Computed values

Ir(Mo) in 2H-MoSe₂ (space group P6₃/mmc) was studied in r²SCAN+rVV10 with HSE06 band edges (remark: a further charge may be stable), where its highest stable charge state equals 1 e.
Wᵢ in cristobalite-like GeSe₂ (space group I4̄2d) was studied in HSE (remark: a lower state may be missing; a further charge may be stable; this method missed its lab check), where its highest stable charge state equals 3 e.
Within DD-RSH-CAM, vanadium (V, which isn't a vacancy) on Zn's site in zinc-blende ZnS (space group F-43m) (remark: this method missed its lab check) is found to have a highest stable charge state of 1 e and a lowest value of q among the stable charge states of 0.00 e.
Fe(Ga) in ordered Ga₀.₂₅Al₀.₇₅P (space group P4̄3m) (an ordered alloy) was studied in HSE (remark: this method missed its lab check), where its highest stable charge state equals 0.00 e and its lowest value of q among the stable charge states equals -1 e.
Co(Cd) in ordered Mg₀.₇₅Cd₀.₂₅Te (space group P4̄3m) (an ordered alloy) was studied in HSE (remark: this method missed its lab check), where its highest stable charge state equals 0.00 e and its lowest value of q among the stable charge states equals -1 e.
Within DD-RSH-CAM, B(As) in ordered AlSb₀.₁₂₅As₀.₈₇₅ (space group F4̄3m) (an ordered alloy, on the 4b site with 4 Al neighbours at a mean 2.48 Å) (remark: a further charge may be stable) is found to have a highest stable charge state of 0.00 e and a lowest value of q among the stable charge states of -2 e.
Bi(Zn) in ordered Mg₀.₂₅Zn₀.₇₅Se (space group P4̄3m) (an ordered alloy) was studied in DD-RSH-CAM (remark: a lower state may be missing; a further charge may be stable), where its highest stable charge state equals 2 e and its lowest value of q among the stable charge states equals -1 e.
Ba(Ga) in luzonite Ga₀.₇₅Al₀.₂₅As (space group P4̄3m) (an ordered alloy) was studied in DD-RSH-CAM (remark: this method missed its lab check), where its highest stable charge state equals 1 e and its lowest value of q among the stable charge states equals -1 e.
Within HSE, Ir on Y's site in rhombohedral YOF (space group R-3m) (remark: the carriers may be the host's own; a charge may not be stable; a further charge may be stable) is found to have a highest stable charge state of 3 e.
Within DD-RSH-CAM, Sr(Bi) in rhombohedral Bi₂Te₃ (remark: this method missed its lab check) is found to have a highest stable charge state of 0.00 e and a lowest value of q among the stable charge states of -1 e.
Within DD-RSH-CAM, Sr(Hf) in ordered Hf₀.₅Zr₀.₅O₂ (space group Cmmm) is found to have a highest stable charge state of 1 e and a lowest value of q among the stable charge states of -2 e.
Within HSE, Ga(Pb) in galena (PbS) (space group Fm3̄m) (remark: a charge may not be stable; a further charge may be stable; this method missed its lab check) is found to have a highest stable charge state of 1 e and a lowest value of q among the stable charge states of -1 e.
Within r²SCAN+rVV10 with HSE06 band edges, Cr(Ge) in ordered GeSe₀.₇₅S₀.₂₅ (space group P1̄) (an ordered alloy, on the 2i site with 1 S + 2 Se neighbours at a mean 2.53 Å) (remark: this method missed its lab check) is found to have a highest stable charge state of 1 e and a lowest value of q among the stable charge states of -1 e.
Within r²SCAN with HSE06 band edges, Feᵢ in ceria (CeO₂) (remark: a lower state may be missing; a charge may not be stable; a further charge may be stable) is found to have a highest stable charge state of 6 e.
Niᵢ in ordered AlSb₀.₇₅As₀.₂₅ (space group P4̄3m) (an ordered alloy) was studied in r²SCAN+rVV10 with HSE06 band edges (remark: a lower state may be missing; a charge may not be stable), where its highest stable charge state equals 2 e.
Se(O) in rhombohedral BaTiO₃ was studied in r²SCAN with HSE06 band edges (remark: a further charge may be stable), where its highest stable charge state equals 4 e and its lowest value of q among the stable charge states equals 0.00 e.